Simulation summary

Crystal & Symmetry & Case & Method & Remark & Result \\
\hline
Pt13Ag3 & Amm2 & neutral Pt vacancy (site 6 of 7), 32-atom cell & HSEsol & - & near-Fermi-level density of states (DOS, window half-width ≈ 0.4 eV) 0.843 states/eV per atom \\
Nb$_{2}$Sn$_{3}$ & Cmce, no. 64 & - & GGA-PBEsol & - & near-Fermi-level density of states (DOS, window half-width ≈ 0.4 eV) 0.573 states/eV per atom; shear modulus (VRH average) 54.59 GPa; E$_{VRH}$ 142.8 GPa; ν (Hill average) 0.308; longitudinal wave velocity of the polycrystalline aggregate 4.778 km/s; transverse sound velocity v$_{t}$ of the polycrystalline aggregate 2.519 km/s \\
Sn$_{4}$Se$_{4}$S & Cm, no. 8 & - & MS-B86bl & - & near-Fermi-level density of states (DOS, window half-width ≈ 0.4 eV) 0.423 states/eV per atom \\
Ta$_{3}$Si$_{5}$C$_{8}$ & Pm, no. 6 & Sb replacing Si (site 4 of 5), 1 in 10 & optB88-vdW & - & near-Fermi-level density of states (DOS, window half-width ≈ 0.4 eV) 0.305 states/eV per atom \\
La$_{4}$Pt$_{3}$Cu & Pmm2, no. 25 & Pd replacing Pt (site 3 of 3), 1 in 12 & r²SCAN & - & near-Fermi-level density of states (DOS, window half-width ≈ 0.4 eV) 0.776 states/eV per atom \\
Ag$_{3}$CuAl$_{3}$ & I4mm, no. 107 & - & GGA-PBEsol & - & near-Fermi-level density of states (DOS, window half-width ≈ 0.4 eV) 0.280 states/eV per atom \\
Pd$_{3}$CuGa$_{2}$ & C2/c, no. 15 & Ag replacing Cu, 1 in 4 & HSE & - & near-Fermi-level density of states (DOS, window half-width ≈ 0.4 eV) 0.213 states/eV per atom \\
Co$_{8}$Pd & I4/mmm, no. 139 & Ru replacing Co (next to 10 Co and 2 Pd), 1 in 24 & LDA & - & near-Fermi-level density of states (DOS, window half-width ≈ 0.4 eV) 1.352 states/eV per atom; spin polarization near the Fermi level -34.57 %; largest on-site spin moment 1.638 μB \\
Pd$_{2}$AuIn & P4/mmm, no. 123 & neutral Au vacancy, 32-atom cell & r2SCAN+SOC & - & near-Fermi-level density of states (DOS, window half-width ≈ 0.4 eV) 0.246 states/eV per atom \\
NbMn & Pm-3m & - & mBEEF & - & near-Fermi-level density of states (DOS, window half-width ≈ 0.4 eV) 0.385 states/eV per atom \\
Ba$_{2}$Pd$_{4}$Zn$_{3}$Ga & P$\bar{4}$m2, no. 115 & neutral Zn antisite on the Pd site (site 3 of 3), 30-atom cell & r²SCAN & - & near-Fermi-level density of states (DOS, window half-width ≈ 0.4 eV) 0.443 states/eV per atom \\
cubic BaMoO$_{3}$ & - & - & r²SCAN & - & near-Fermi-level density of states (DOS, window half-width ≈ 0.4 eV) 0.407 states/eV per atom \\
Mo$_{3}$Ir$_{2}$Cu$_{3}$ & R32, no. 155 & - & HSE & - & near-Fermi-level density of states (DOS, window half-width ≈ 0.4 eV) 0.508 states/eV per atom \\
MoNi$_{8}$ & I4/mmm, no. 139 & neutral Mo antisite on the Ni site (next to 2 Mo and 10 Ni), 27-atom cell & GGA-PBEsol & - & near-Fermi-level density of states (DOS, window half-width ≈ 0.4 eV) 1.169 states/eV per atom \\
ordered Sr$_{0.125}$Ca$_{0.875}$ & Fm$\bar{3}$m, no. 225 & Ba replacing Sr, 1 in 4 & rev-vdW-DF2 & - & near-Fermi-level density of states (DOS, window half-width ≈ 0.4 eV) 1.269 states/eV per atom \\
Ca$_{2}$PtGe$_{3}$ & P6/mmm, no. 191 & Ga replacing Ge, 1 in 12 & r²SCAN & - & near-Fermi-level density of states (DOS, window half-width ≈ 0.4 eV) 0.289 states/eV per atom \\
Fe$_{2}$CoNi$_{5}$ & Pbam, no. 55 & neutral Co antisite on the Ni site (site 3 of 3), 32-atom cell & vdW-DF-cx & - & near-Fermi-level density of states (DOS, window half-width ≈ 0.4 eV) 0.836 states/eV per atom; spin polarization near the Fermi level -50.20 %; total spin moment m$_{s}$ of the cell 41.74 μB; largest on-site spin moment 2.812 μB \\
Sr$_{3}$ZnN & R$\bar{3}$m, no. 166 & Al replacing Zn, 1 in 7 & SG4 & - & near-Fermi-level density of states (DOS, window half-width ≈ 0.4 eV) 0.783 states/eV per atom \\
NiAs-type ScTe & P63/mmc & Cd substituting for Sc, 1 in 24 & r²SCAN & - & near-Fermi-level density of states (DOS, window half-width ≈ 0.4 eV) 0.713 states/eV per atom \\
La3RhAg2In3 & P31m & neutral La vacancy, 27-atom cell & r²SCAN & - & near-Fermi-level density of states (DOS, window half-width ≈ 0.4 eV) 0.777 states/eV per atom \\
Y$_{2}$RuCoSi$_{2}$ & P$\bar{4}$m2, no. 115 & neutral Y vacancy, 24-atom cell & r²SCAN & - & near-Fermi-level density of states (DOS, window half-width ≈ 0.4 eV) 0.546 states/eV per atom \\
Ti$_{5}$Nb$_{3}$C$_{2}$N$_{6}$ & Pm, no. 6 & Hf replacing Nb (next to 1 C and 5 N), 1 in 6 & BEEF-vdW & - & near-Fermi-level density of states (DOS, window half-width ≈ 0.4 eV) 0.405 states/eV per atom \\
NiIn$_{5}$ & I4/mcm, no. 140 & Pb replacing In (10-fold site), 1 in 20 & GGA-PBEsol & doubtful & near-Fermi-level density of states (DOS, window half-width ≈ 0.4 eV) 0.342 states/eV per atom \\
ScWCr$_{4}$ & F$\bar{4}$3m, no. 216 & Mo replacing W, 25% Mo & GGA-PBEsol & - & near-Fermi-level density of states (DOS, window half-width ≈ 0.4 eV) 0.759 states/eV per atom \\